Computed values

| Crystal | Space group | System | Method | Remark | Oxygen-17 quadrupole coupling constant (QCC) [MHz] | net spin within the atom's Voronoi cell [electrons] |
|---|---|---|---|---|---|---|
| MgO | Fm-3m | Ti on Mg's site next to a vacancy of Mg, charge -2, spin 1, about C2v symmetry, nucleus: O with 6 Mg at 2.09 to 2.11 Å, 4.65 Å from the atom with the most spin, mean of 4 alike | r²SCAN on HSE06 geometries | - | -0.09 | 0.001 |
| monoclinic ZrO$_{2}$ | P2$_{1}$/c | tantalum–germanium complex ($\mathrm{Ta_{Zr}}$–$\mathrm{Ge_{Zr}}$), charge 0, spin 1/2, about C1 symmetry, nucleus: O with 3 Zr at 2.10 to 2.22 Å, 2.42 Å from the atom with the most spin | r²SCAN on HSE06 geometries | this charge is never the stable one | -1.04 | 0.064 |
| monoclinic HfO2 | P21/c | Sc on Hf's site next to Sn on Hf's site, charge 0, spin 1/2, about C1 symmetry, nucleus: O with 2 Hf at 2.14 to 2.23 Å and 1 Sc at 2.19 Å, with the most spin | r²SCAN on HSE06 geometries | - | -11.7 | 0.685 |
| diamond (C) | - | oxygen–germanium complex ($\mathrm{O_{C}}$–$\mathrm{Ge_{C}}$), charge +1, spin 1/2, about Cs symmetry, nucleus: O with 2 C at 1.47 Å and 1 Ge at 1.77 Å, part of the defect, 2.09 Å from the atom with the most spin | r²SCAN on HSE06 geometries | - | 10.1 | 0.085 |